First-principles data

Mg substituting for Zn (site 3 of 5) in Cd3Zn5S5Se3 in Pm (1 in 10) was studied in r2SCAN, where its lattice constant a equals 6.959 Å, its lattice constant b equals 4.009 Å, its lattice constant c equals 13.42 Å, its mean distance from the doped site to its 4 nearest neighbours equals 2.473 Å and its change in volume per atom equals 0.908 %. A N atom occupying an O lattice site (3-fold site) in orthorhombic copper germanate (substituted fraction x = 1/18) was studied in r2SCAN+D3(BJ) (remark: not the ground state), where its lattice constant a equals 8.318 Å, its lattice constant b equals 2.939 Å, its lattice constant c equals 4.810 Å, its mean distance from the doped site to its 3 nearest neighbours equals 1.861 Å and its change in volume per atom equals 0.203 %. Within r2SCAN, Ti substituting for Nb (next to 12 Nb, 1 Pd and 1 W) in Nb6WPd in I4/mmm (1 in 24) is found to have a lattice constant a of 4.599 Å, a lattice constant c of 13.09 Å, a mean distance from the doped site to its 14 nearest neighbours of 3.018 Å and a change in volume per atom of -0.258 %. A Li atom occupying an As lattice site in cubic Cu3AsS4 in P-43m, #215 (substituted fraction x = 1/8) was studied in r2SCAN, where its lattice constant a equals 5.259 Å, its mean distance from the doped site to its 4 nearest neighbours equals 2.397 Å and its change in volume per atom equals -0.153 %. Within r2SCAN, a Pb atom occupying a Ga lattice site (next to 2 As and 2 Se) in tetragonal Ga3AgAs2Se2 in P-4m2, #115 (substituted fraction x = 1/12) is found to have a lattice constant a of 4.040 Å, a lattice constant c of 12.00 Å, a mean distance from the doped site to its 4 nearest neighbours of 2.770 Å and a change in volume per atom of 2.630 %. cubic Al2Co in Fm-3m, #225 was studied in r2SCAN, where its lattice constant a equals 5.607 Å, its density equals 4.253 g/cm³, its mean distance to the nearest neighbour equals 2.428 Å and its mean distance from Al to its 4 nearest neighbours equals 2.428 Å. Within HSE06, orthorhombic KHS (potassium hydrosulfide) in Cmcm, #63 is found to have a lattice constant a of 4.740 Å, a lattice constant b of 7.034 Å and a lattice constant c of 8.382 Å. monoclinic CrAgSrSe3 in P21/m, #11 was studied in r2SCAN, where its lattice constant a equals 7.667 Å, its lattice constant b equals 3.992 Å, its lattice constant c equals 9.316 Å and its β of the conventional cell equals 107.1 °. An Al atom occupying a Zn lattice site (site 2 of 4) in triclinic Zn4Hg2S3Se3 in P1, #1 (substituted fraction x = 1/8) was studied in r2SCAN, where its lattice constant a equals 3.995 Å, its lattice constant b equals 6.643 Å, its lattice constant c equals 10.81 Å, its mean distance from the doped site to its 4 nearest neighbours equals 2.373 Å and its change in volume per atom equals 1.800 %. A B atom occupying a C lattice site (next to 3 Hf and 3 Zr) in triclinic Zr2Hf2C3 in P-1, #2 (substituted fraction x = 1/12) was studied in r2SCAN, where its lattice constant a equals 3.325 Å, its lattice constant b equals 5.711 Å, its lattice constant c equals 5.756 Å, its mean distance from the doped site to its 6 nearest neighbours equals 2.353 Å and its change in volume per atom equals 0.863 %. Within r2SCAN, monoclinic Ga5CuTe8 in C2, #5 is found to have a lattice constant a of 8.466 Å, a lattice constant b of 11.89 Å and a lattice constant c of 8.473 Å. A (100)-oriented film of HfNiAs2 (≈10-Å-thick layer, indices in the ordered crystal's lattice basis) was studied in PBEsol, where its lattice constant a equals 3.786 Å, its lattice constant b equals 8.710 Å, its mean distance to the nearest neighbour equals 2.491 Å and its height between the outermost atoms equals 7.971 Å. Within HSE06, a P atom occupying a S lattice site (site 2 of 3) in monoclinic Hf3Sr2S8 in C2/m, #12 (substituted fraction x = 1/16) is found to have a lattice constant a of 14.39 Å, a lattice constant b of 7.590 Å, a lattice constant c of 6.474 Å, a mean distance from the doped site to its 2 nearest neighbours of 2.573 Å and a change in volume per atom of 0.402 %. Within PBEsol, a (10-10) film of ScZr8 (about 7 Å thick ({11-20} on the underlying hexagonal axes)) is found to have a lattice constant a of 3.120 Å, a lattice constant b of 8.594 Å, a mean distance to the nearest neighbour of 2.928 Å and a height between the outermost atoms of 4.880 Å. tetragonal Al2IrO6 in P42/mnm, #136 was studied in r2SCAN, where its lattice constant a equals 4.399 Å and its lattice constant c equals 8.800 Å. Within r2SCAN, a Nb atom occupying a Ga lattice site in Heusler GaMnCo2 (substituted fraction x = 1/8) is found to have a lattice constant a of 5.719 Å, a mean distance from the doped site to its 8 nearest neighbours of 2.477 Å and a change in volume per atom of 2.191 %.